| crystal | symmetry | system | theory | remark | result |
|---|---|---|---|---|---|
| PbSnSSe | Amm2, No. 38 | +1.6% [100] uniaxial strain | vdW-DF-C09 | - | harmonic average of the effective mass of holes over crystal directions 0.127 m_0; E_strained − E_unstrained 1.123 meV atom⁻¹; σ_uniaxial (tensile > 0) 0.834 GPa |
| HfZrS4 | - | freestanding sheet, lattice parameters set to HfTiS4 values | r2SCAN meta-GGA | - | harmonic average of the effective mass of holes over crystal directions 0.255 m_0 |
| Mg4NPCl2 | I-4m2, No. 119 | - | DFT (PBEsol) | doubtful | harmonic average of the effective mass of holes over crystal directions 0.832 m_0 |
| Pb2InNbO6 | Amm2, No. 38 | biaxial ε∥ = +1%, (100) plane | mBJ | - | harmonic average of the effective mass of holes over crystal directions 0.901 m_0 |
| HfTi2SiO8 | C2/m | +2% biaxial strain in the (001) plane | mBJ | - | harmonic average of the effective mass of holes over crystal directions 2.638 m_0 |
| Ga3AlO6 | Cm, No. 8 | uniaxial [001] strain of +3%, laterally clamped | DFT (PBEsol) | - | harmonic average of the effective mass of holes over crystal directions 3.810 m_0; E_strained − E_unstrained 8.914 meV atom⁻¹; σ_uniaxial (tensile > 0) 9.462 GPa |
| SnTiO3 | Amm2, No. 38 | at a pressure of 10 GPa | r2SCAN meta-GGA | - | harmonic average of the effective mass of holes over crystal directions 0.426 m_0 |
| Rb4ZrSe4 | P-43m, No. 215 | biaxial ε∥ = +1%, (110) plane | DFT (PBE) | doubtful | harmonic average of the effective mass of holes over crystal directions 5.163 m_0 |